First-principles data

TiW4As4 (#87), (100) facet by r²SCAN → E_surf 1.54 J/m²
CrB (Cmcm), (111) surface, no spin by GGA-PBE → E_surf 2.77 J/m²
CsCu3Au6 (P-31m), (0001) surface, another cut by GGA-PBE → E_surf 0.37 J/m²
LiLu2Pd (#225), (100) facet by r²SCAN → E_surf 1.09 J/m²